Calculated properties

The initial uptake of pentakis(dimethylamido)tantalum with no inhibitor on pristine Cu(111) compared to a-SiO2 with a surface OH density of 4.1 per nm² (precursor gas at 10 Pa) was studied in transition-state theory on r²SCAN+rVV10 (no better than guessing on published processes) (remark: this method missed its lab check on sticking probabilities; first steps on ideal surfaces, not a film's selectivity; one patch of a glass that a learned potential made; the slab has a lower form; this approach missed its lab check on selectivity; uptake on Cu(111) may be too high), where its orders of magnitude by which uptake on Cu(111) is faster than on SiO2 at 150 °C equals 0.0, its orders of magnitude by which uptake on Cu(111) is faster than on SiO2 at 250 °C equals 0.0 and its orders of magnitude by which uptake on Cu(111) is faster than on SiO2 at 350 °C equals -0.2.